Simulation summary

## vacuum-separated ZrO2 (-111) slab containing 8 cation layers and constructed from the monoclinic structure (space group P21/c), per face and per 44 Å² cell: 4 O exchanged, each for 2 F
r2SCAN+rVV10 results
remark: not checked against measurements
avg. cation Bader charge, cation layer no. 1 from surface, avg. of both faces: 2.74 e
avg. cation Bader charge, cation layer no. 2 from surface, avg. of both faces: 2.69 e
avg. cation Bader charge, cation layer no. 3 from surface, avg. of both faces: 2.67 e
avg. cation Bader charge, cation layer no. 4 from surface, avg. of both faces: 2.68 e

## sinoite (disilicon dinitride oxide), N-site vacancy, charge 0, spin 1/2, about C1 symmetry, nucleus: N with 3 Si at 1.71 to 1.73 Å, 1.72 Å from the atom with the most spin
DD-PBE0 on HSE06 geometries results
remark: a lower, rearranged state exists; the state is in doubt
isotropic hyperfine parameter A_iso of ¹⁴N: 18.4 MHz
¹⁴N dipolar HFCC A_dip (A∥ = A_iso + 2A_dip): 1.86 MHz
¹⁴N NQCC: -2.07 MHz
spin density integrated over the atom's Voronoi cell: 0.037 electrons

## the gas-phase dissociation BCl2(NMe3) → BCl(NMe3) + Cl
B2GP-PLYP-D3(BJ)//ωB97X-D3(BJ) results
remark: not checked against measurements
bond dissociation energy (BDE) at 0 K: 4.41 eV

## corundum (aluminum(III) oxide), Si interstitial defect, charge state +4, free-carrier scattering neglected, defect concentration 1 × 10²⁰ cm⁻³, directionally averaged
HSE06 (partly with r2SCAN force constants) + T-matrix and Boltzmann transport results
remark: the same calculation in r2SCAN missed its lab check on dopants that give free carriers; the defect's scattering is probably a little low
phonon thermal conductivity k_ph at room temperature for a Casimir length of 20 nm: 9.50 W/mK
phonon thermal conductivity k_ph at room temperature for a Casimir length of 100 nm: 14.7 W/mK
phonon thermal conductivity k_ph at room temperature for a Casimir length of 1000 nm: 21.9 W/mK

## freestanding (001)-oriented film of TiO2 in the α-PbO2 structure (Pbcn, 2 cation layers thick), indices based on a 4.5 × 5.5 × 4.9 Å unit cell, bare surfaces
one-shot HSE06 on r2SCAN+rVV10 orbitals and geometries results
remark: not checked against measurements; these methods wrongly put other TiO2 phases below rutile
parent-crystal energy referenced to the bulk P42/mnm rutile phase: -8.7 meV per cation

## pristine ruthenium (0001) substrate, O atom (bonded to C, and to 2 Ru of the surface) of intact adsorbed benzaldehyde, adsorption density 0.99 nm⁻²
r2SCAN ΔSCF on r2SCAN+rVV10 geometries results
remark: not checked against measurements
core-level O 1s binding-energy shift (relative to O bonded to C in gaseous benzaldehyde, after adding the adsorbate-free surface's work function): -1.85 eV
initial-state part of the O 1s shift (relative to O bonded to C in gaseous benzaldehyde, after adding the adsorbate-free surface's work function): 1.56 eV
final-state (screening) part of the O 1s shift (relative to O bonded to C in gaseous benzaldehyde, after adding the adsorbate-free surface's work function): -3.41 eV

## splitting of SiBr2N(CH3)2* into N(CH3)2* and SiBr2* on the C54-TiSi2(111) surface with silicon as the outermost layer
RPBE//rev-vdW-DF2 results
remark: not checked against measurements
reaction energy at infinite separation of the adsorbed species: 0.32 eV

## OH-terminated α-cristobalite SiO2(101) (4.9 single silanols/nm²), etch step (*O)2(*S)SiF + H(g) → (*O)(*S)SiF• + *OH (H• breaking the Si-O back bond, from the O side; S in place of one of the site's O neighbours), 1.63 nm² surface cell
transition-state theory on rev-vdW-DF2//r2SCAN+rVV10 results
remark: r2SCAN+rVV10 missed its lab check on barriers; a lower path may exist; semilocal DFT tends to lower or remove radicals' barriers
log10 of the reaction rate per free site (s⁻¹) from the gas at 1 Torr and 25 °C: -14.3
log10 of the reaction rate per free site (s⁻¹) from the gas at 1 Torr and 250 °C: -5.9
log10 of the reaction rate per free site (s⁻¹) from the gas at 1 Torr and 600 °C: -1.5

## a-Ga2O3, Ga atom (bonded to 5 O; 2.94 Å from the defect) at an O vacancy holding one H (charge -1; as H on metal; the missing O was bonded to 3 Ga; nearest metals Ga at 1.8 Å, Ga at 1.9 Å, Ga at 2.4 Å, Ga at 3.3 Å and Ga at 3.6 Å)
HSE06 on r2SCAN geometries results
remark: such values missed their lab check; a learned potential made the glass; metals trap two of the electrons, and in HSE06 such forms are almost never as stable as charge +1
C_Q (e²qQ/h) of ⁷¹Ga: 13.3 MHz

## pristine molybdenum (110) substrate, N atom (bonded to 2 C and Si, and to Mo of the surface) of intact adsorbed SiMe3(NEt2), adsorption density 0.89 nm⁻²
RPBE ΔSCF on r2SCAN+rVV10 geometries results
remark: its lab check passed, but had no case like this
binding energy E_b of the nitrogen 1s level with respect to the Fermi energy after calibration to one experimental line: 399.32 eV

## formation of the neutral complex [Sn(C2H6O7P2)(H2O)3] from [Sn(H2O)5]²⁺ and C2H6O7P2²⁻ with release of 2 H2O in aqueous solution, ligand, in any protonation state: 1-hydroxyethane-1,1-diphosphonate
ωB97M-V/SMD//B3LYP-D4 with no outer waters results
remark: this method missed its lab check; the method's mean absolute error on like measurements is 8.1 log units
log10 of the complex formation constant at 25 °C: 19.4
Δ_rG⦵(25 °C): -110.7 kJ mol⁻¹

## hydrogen-passivated Si(100)-2×1 surface with one H bonded to each dimer Si atom, reaction Si-H* + AlMe2(OiPr) → Si-Me* + AlHMe(OiPr) (ligand's swap with surface hydrogen), 1.18 nm² supercell
transition-state theory on HSE06-D3(BJ)//r2SCAN+rVV10 with a ωB97M-V cluster correction results
remark: not checked against measurements
log10 of the first-order rate constant in s⁻¹ for barrier crossing from the adsorbed state at 100 °C: -4.5
log10 of the first-order rate constant in s⁻¹ for barrier crossing from the adsorbed state at 200 °C: -1.1
log10 of the first-order rate constant in s⁻¹ for barrier crossing from the adsorbed state at 300 °C: 1.1
log10 of the first-order rate constant in s⁻¹ for barrier crossing from the adsorbed state at 400 °C: 2.6